{"compound": "CaAgGa4", "space_group": "C2/m", "method": "PET-OMAD-S (machine-learned potential)", "remark": "without LO-TO splitting", "maximum zone-center phonon frequency (no LO-TO splitting) [cm⁻¹]": 225}
{"compound": "Ca2MnI6", "system": "neutral iodine vacancy defect in a sheet, supercell size: 36 atoms", "method": "LDA", "work function [eV]": 3.7}
{"compound": "K2PbHfSe4", "space_group": "P2/m", "system": "neutral potassium on the lead site, 32 atoms per supercell, pure elements as reference", "method": "r2SCAN+rVV10", "formation energy [eV]": -0.4}
{"compound": "orthorhombic LaVO3", "system": "substitutional phosphorus impurity at the oxygen site (5-fold site), substituted fraction x = 1/24", "method": "r2SCAN", "remark": "not the ground state", "theoretical energy gap between occupied and unoccupied states [eV]": 0.000}
{"compound": "LaAuSn", "space_group": "P6_3mc", "system": "(11-20)-oriented surface, 9.5 Å thick film", "method": "PBEsol", "average nearest-neighbor distance [Å]": 2.859, "extent of the slab's atomic coordinates along the surface normal [Å]": 7.487, "minimum atomic pair distance r_min [Å]": 2.799}
{"compound": "Ga4Al3N7", "space_group": "Imm2", "method": "PET-OMAD-S (machine-learned potential)", "volume per atom [A^3/atom]": 11}
{"compound": "SrTi3O7", "space_group": "P2_1/m", "method": "evGW0+BSE", "binding energy of the lowest zero-momentum exciton [eV]": 0.623, "reflectance at 589 nm [%]": 13.24, "RI at 589 nm": 2.144}
{"compound": "Sc2HfIr2", "space_group": "P-3m1", "system": "(11-20)-oriented surface, 8.9 Å thick film", "method": "vdW-DF3-opt2", "remark": "doubtful: it includes the strain energy of another functional's geometry", "γ_surf [J/m^2]": 1.9}